| compound | symmetry | system | functional | remark | substitutional energy [eV] |
|---|---|---|---|---|---|
| trigonal CrAlF6 | P-31c | Hg_Al center, site fraction 1/6 | DFT-PBEsol | - | 9.07 |
| trigonal HfCo3Al2 | P-3m1 | Ga_Co center (next to 4 Al and 4 Hf), site fraction 1/18 | hybrid DFT (HSE06) | doubtful: it includes the strain energy of another functional's geometry | -0.08 |
| monoclinic In3GaAs3Sb | Pm | Zn_In center (next to 2 As and 2 Sb), site fraction 1/12 | r²SCAN+rVV10+SOC | doubtful: it includes the strain energy of another functional's geometry | 0.32 |
| trigonal CsVMo2O8 | P-3 | Nb_Mo center, site fraction 1/6 | hybrid DFT (HSE06) | doubtful: it includes the strain energy of another functional's geometry | -1.29 |
| wurtz-stannite MgCu2SiSe4 | - | Bi_Si center, site fraction 1/4 | rMS-RPBEl | doubtful: it includes the strain energy of another functional's geometry | 1.49 |
| hexagonal SmPdP | P63/mmc | Cu_Pd center, site fraction 1/8 | DFT-PBEsol | - | 0.62 |
| TaCr2 | Fd-3m | Nb substituting for Cr, 1 in 16 | PET-OMat-S (machine-learned potential) | - | 0.74 |
| trigonal W3MoSe3Te5 | P3m1 | Sb_W center (next to 6 Se), site fraction 1/9 | rVV10 | - | 2.36 |
| wurtzite BP | P63mc | Cl substituting for P, 1 in 36 | hybrid DFT (HSE06) | - | 5.61 |
| hexagonal Ba5InAl5 | P-6m2 | Sn_Al center (4-fold site), site fraction 1/15 | hybrid DFT (HSE06) | - | -0.55 |
| cubic Ti2Rh6B | Fm-3m | Ta_Ti center, site fraction 1/8 | DFT (r2SCAN) | - | 0.33 |
| LiLaPtSn | F-43m | Ir substituting for Pt, 1 in 8 | hybrid DFT (HSE06) | doubtful: it includes the strain energy of another functional's geometry | 1.45 |
| CuAu-type NiPt | - | Li_Pt center, site fraction 1/16 | DFT-PBEsol | - | -0.16 |
| tetragonal CuPS3 | P42/mnm | Te_S center (2-fold site), site fraction 1/24 | PBEsol+D3(BJ) | doubtful: it includes the strain energy of another functional's geometry | 1.22 |
| tetragonal CdZnSi2As4 | I-4 | Au_Zn center, site fraction 1/8 | PET-OMat-S (machine-learned potential) | - | 0.80 |
| monoclinic MgAl2GeN4 | Pm | O_N center (next to 1 Al, 1 Ge and 2 Mg), site fraction 1/16 | DFT-PBEsol | - | -1.45 |
| hexagonal Zr3InN2 | P63/mmc | S_N center, site fraction 1/12 | DFT (LDA) | doubtful: it includes the strain energy of another functional's geometry | 1.90 |
| monoclinic InSbS | C2/m | Te_S center, site fraction 1/12 | PBEsol+D3(BJ) | doubtful: it includes the strain energy of another functional's geometry | 0.81 |
| LiNbO3-type nickel titanate | - | Cu_Ni center, site fraction 1/8 | r²SCAN+rVV10 | not the ground state; doubtful: the cell isn't fully relaxed | 1.53 |
| Pd3As | P1 | Pb substituting for As, 1 in 8 | r²SCAN+SOC | doubtful: it includes the strain energy of another functional's geometry | 1.01 |
| tetragonal Mg2SnSiN4 | I-42m | Ge_Si center, site fraction 1/5 | DFT-PBEsol | - | 2.31 |
| La2PdCu3Al4 | C222 | Ag substituting for Cu (4-fold site), 1 in 9 | SevenNet-0 (machine-learned potential) | - | 0.13 |
| Ca2SnO4 | Pbam | B substituting for Sn, 1 in 4 | DFT-PBEsol | - | 1.50 |
| tetragonal Ag6SiSO8 | I41/amd | Nb_Ag center (5-fold site), site fraction 1/12 | DFT-PBEsol | - | -2.09 |
| hexagonal HfRh6Ge3P | P-6m2 | Ga_Ge center, site fraction 1/9 | optB88-vdW | doubtful: it includes the strain energy of another functional's geometry | -0.26 |
| RuPt | C2/m | Zn substituting for Pt, 1 in 18 | DFT (r2SCAN) | - | -0.77 |
| trigonal ZrRh3Zn2 | P-3m1 | Hf_Zr center, site fraction 1/6 | r²SCAN+SOC | doubtful: it includes the strain energy of another functional's geometry | -0.25 |
| wurtzite-derived beryllium silicon nitride | - | In_Si center, site fraction 1/8 | DFT-PBEsol | doubtful: the cell isn't fully relaxed | 6.51 |
| monoclinic Rh5PtAl6 | C2/m | Zn_Al center (next to 6 Al, 1 Pt and 7 Rh), site fraction 1/18 | DFT-PBEsol | - | 0.86 |
| hexagonal Y6NiSb2 | P-62m | Ta_Y center (11-fold site), site fraction 1/18 | DFT-PBEsol | - | 2.00 |
| rutile VO2 | P42/mnm | La substituting for V, 1 in 8 | DFT (r2SCAN) | doubtful | -1.01 |
| orthorhombic Cr3Au5 | Cmmm | Mn_Cr center (next to 8 Au and 4 Cr), site fraction 1/12 | DFT (r2SCAN) | not the ground state | -0.74 |